Calculations on one oxygen atom on free-standing monolayer hexagonal BN with a four-atom pore made by removing one N and its three neighbours with r2SCAN+rVV10 (remark: bonds of the sheet break open; only between two bound sites, not for getting free; leaving the opening costs more) yield a ΔZPE (transition state minus adsorbed state) for passage through the sheet of -0.01 eV.